Calculated properties

| crystal | space group | method | remark | result | measured |
|---|---|---|---|---|---|
| Ca2 F1 Nb2 O6 | Fd-3m | DFT (PBEsol) | the magnetic order is undecided | net magnetization 0.08 Bohr magnetons per atom | - |
| Mn2 O6 Si1 Sn1 | Pnma | r²SCAN+U+rVV10 | - | largest local moment 4.06 Bohr magnetons; magnetization 0.00 T; energy by which FM order is favored over the best competing order -33 meV per magnetic atom | - |
| Al1 Fe2 O4 | C2/c | PBEsol+DMFT at 600 K, paramagnetic | - | largest single-axis instantaneous local moment from dynamical mean-field theory 4.84 Bohr magnetons; largest screened local moment along one axis from paramagnetic DMFT 4.82 Bohr magnetons | - |
| LiYCu2As2 | P-3m1 | r²SCAN+U | - | net magnetization 0.00 Bohr magnetons per atom | - |
| Ba2 Mo1 Pd1 Te4 | P-1 | r2SCAN meta-GGA | - | density ρ 5.92 g/cm³; formation energy with respect to competing phases 103 meV atom⁻¹; cohesive energy per atom 3.99 eV atom⁻¹; Fermi-level density of states 0.27 per eV per atom | - |
| alpha-B2O3 | P3121 | diffusion Monte Carlo on cohesion (with LDA's fixed nodes, against r²SCAN+rVV10) | - | DMC correction to the cohesive energy -0.11 eV atom⁻¹ | - |
| Nb1 O4 Os1 | Pc | r2SCAN meta-GGA | - | density ρ 8.59 g/cm³; cohesive energy per atom 6.33 eV atom⁻¹; Fermi-level density of states 0.074 per eV per atom | - |
| F6 Pt1 Sr1 | R-3m | r2SCAN meta-GGA | - | B0 66 GPa | - |
| Ge2 Sc2 Te5 | R-3m | r²SCAN+rVV10 | - | theoretical smallest valence-to-conduction band separation at the same k-point 0.86 eV | - |
| Se6 Sn2 Zr1 | P3m1 | r²SCAN+rVV10 | - | density ρ 5.64 g/cm³; formation energy with respect to competing phases 2 meV atom⁻¹; cohesive energy per atom 4.05 eV atom⁻¹ | - |
| Bi1 F1 Sn2 | P1 | r²SCAN+rVV10 | - | density ρ 6.78 g/cm³; formation energy with respect to competing phases 58 meV atom⁻¹; cohesive energy per atom 3.45 eV atom⁻¹ | - |
| Bi2O3 | P31c | DFT (PBEsol) | - | density ρ 10.06 g/cm³; formation energy with respect to competing phases 34 meV atom⁻¹ | Bi2O3 (α (bismite), P21/c): density 9.371 g/cm³ (298 K, X-ray density) |